Simulation summary

compound  system  method  remark  result
ZB Ga0.75Sc0.25N containing 16.7% aluminum (cation basis)  stress-free, one quasi-random Ga28Sc12Al8N48 cell  LDA  not checked against measurements  energy relative to the wurtzite phase 50.4 meV per formula unit
thermal ALD of Rh on Rh(111) from Rh(CH2CHCH2)3, then NH3, then H2  doses: 10 Pa for 2 s then 100 Pa for 10 s then 100 Pa for 10 s, with 5 s purges  a mean-field microkinetic model on RPBE//rev-vdW-DF2 (worse than guessing on published processes)  this model missed its lab check; the model has no sink for the precursor's carbon, so any that stays limits growth; no growth of Rh; that may be false, as this functional puts deposition too far uphill  net Rh growth per cycle (100 °C) 0.00 atoms/nm²; net Rh growth per cycle (200 °C) 0.00 atoms/nm²; net Rh growth per cycle (300 °C) 0.00 atoms/nm²; net Rh growth per cycle (400 °C) 0.00 atoms/nm²
amorphous Ga2O3 (a-Ga2O3)  Ga atom (bonded to 4 O at 1.79 to 1.97 Å), defect-free, quenched sample 2  LAK on r²SCAN geometries  such values missed their lab check; a learned potential made the glass  quadrupole coupling C_Q of ⁷¹Ga 34.9 MHz
t-phase Hf0.5Zr0.5O2 (space group P42/nmc) with 12.5 cation% Te  stress-free, one quasi-random Hf14Zr14Te4O64 cell  PBEsol  not checked against measurements; the tetragonal cell is distorted, and is tetragonal only on average; the cell is held, and may deform if free  mean optical permittivity 5.65
Sr in place of Zr at the 180° domain wall on (010) in polar orthorhombic (Pca21) ZrO2  with the tetragonal pattern kept and the polar layers in register, charge -2, defect at (0, 0, 0) of the non-polar parent's cell, one defect per 54 Å² of wall, wall moving with oxygen staying in its cation tetrahedron  PBEsol on r²SCAN+rVV10 geometries  not checked against measurements; the periodic cell distorts the wall's potential step; the wall slides freely from some places; uncorrected for its images' field, which can attract the wall  barrier for the wall to step through the defect (easier direction) 0.116 eV; barrier for the wall to step through the defect (harder direction) 0.139 eV; highest overall climb for the wall to pass the defect (easier direction) 0.304 eV; highest overall climb for the wall to pass the defect (harder direction) 0.348 eV
monoclinic HfO2  (S_O–C_O) defect complex, charge +4, at a 3-fold site of O, C1 symmetry, atom: the defect's C, with 2 O and 2 Hf as neighbours  r2SCAN  -  single-atom (Einstein) wavenumber (stiffest axis, with all other atoms held) 1083 cm-1; single-atom (Einstein) wavenumber (middle axis, with all other atoms held) 965 cm-1; single-atom (Einstein) wavenumber (softest axis, with all other atoms held) 551 cm-1
clean (001)-oriented C54 TiSi2 surface  surface Ti atom (bonded to 8 Si, and to F of the adsorbate; level with the adsorbate-free surface's top heavy atom) beside intact adsorbed CHF3, coverage 0.64 per nm²  RPBE ΔSCF on r²SCAN+rVV10 geometries  its lab check passed, but had no case like this; the thin slab distorts; the surface is metastable, as it has a lower form; its calibration, in a metal, may not carry over  core-level Ti 2p3/2 binding energy (from the Fermi level, calibrated to one measured line) 453.91 eV
amorphous InGaZnO_x (In/Ga/Zn molar ratio 3/2/1)  O atom (bonded to 2 Ga and 1 Zn at 1.79 to 1.95 Å), defect-free, quenched sample 1  r2SCAN  such values missed their lab check; a learned potential made the glass  quadrupole coupling C_Q of ¹⁷O 4.02 MHz; field-gradient asymmetry η 0.84
Sr-doped polar orthorhombic Hf0.5Zr0.5O2 (Pca2₁) with Sr on 6.25% of cation sites and charge-compensating vacancies on 3.12% of O sites  (001) film at -2% biaxial strain, one quasi-random Hf15Zr15Sr2O62 cell, single domain, axis 1 the long one and 3 along the polarization as counted from fluorite  PBEsol  not checked against measurements; functionals disagree widely  piezoelectric constant d33,f of a clamped film (along its normal) -2.61 pm/V
O vacancy near the (1-100)-oriented 4H-SiC/SiO2 interface  1.2 Å into the amorphous SiO2 from interface 2, at a site bonded to 2 Si  TASK  one site in one model; the defect moves or rebonds away from this site; the same calculation in HSE06 missed its lab check  transition level above valence band of 4H-SiC (0/-2) 2.08 eV
the reaction CH3C(CH2)N* → CH3C(CH)N* + H* on Ni(111)  -  rev-vdW-DF2  not checked against measurements  reaction energy (each species adsorbed separately) -0.03 eV
perovskite-phase SrTiO3 with 1 aluminum substituted for titanium and 1 hydrogen interstitial for every 4 formula units  lowest arrangement found, stress-free, space group P1  PBEsol  not checked against measurements  lowest zone-center optical phonon (21-atom cell, no LO-TO splitting) 37 cm-1; highest zone-center optical phonon (21-atom cell, no LO-TO splitting) 3048 cm-1
Ru(0001), with a quarter layer of O in hcp hollows (2×2)  C atom (in C9H15Pt; bonded to H, 2 C and Pt; one of 4 alike) of the adsorbed product of the step Pt(MeCp)Me3 → C9H15Pt* + H* (Pt(MeCp)Me3 dissociates at a C-H bond of the ring's methyl), coverage 0.99 per nm²  PBEsol ΔSCF on r²SCAN+rVV10 geometries  not checked against measurements; the product may have lower forms  core-level C 1s binding-energy shift (relative to C bonded to H, 2 C and Pt in gaseous Pt(MeCp)Me3, 1.43, 1.43 and 2.33 Å from its heavy neighbours, after adding the adsorbate-free surface's work function) -0.18 eV
NHCHCHNH adsorbed on Al/Ni-terminated NiAl(110)  -  r²SCAN+rVV10//rev-vdW-DF2  the same calculation in rev-vdW-DF2 missed its lab check  adsorption energy (negative if bound) -2.60 eV; formation energy (against NH3(g), CH4(g) and H2(g)) 2.77 eV
amorphous Al2O3 on amorphous In3GaZn2O8  O atom (bonded to 3 Al at 1.73 to 1.89 Å; 2.9 Å from the defect's centre; 3.2 Å into the amorphous Al2O3 from the interface) at an O vacancy with added N (charge -1; 5.3 Å into the amorphous Al2O3 from the interface) in a stack  r²SCAN ΔSCF on HSE06 geometries  atoms' shifts narrowly missed their lab check; one small model of the interface; includes this model's interface dipole  core-level O 1s binding-energy shift (relative to the mean line inside the amorphous In3GaZn2O8 without the defect) 0.23 eV
atomic H adsorbed on fluorinated bixbyite In2O3(111), with 3.4 bridging F per nm²  coverage 0.56 per nm²  RPBE-D3//r²SCAN+rVV10  not checked against measurements; a self-trapped state could be lower; the gap nearly closes, so it's sensitive to the cell and method  adsorption energy (negative if bound) -3.07 eV; adsorption energy (against half a free H2 molecule) -0.78 eV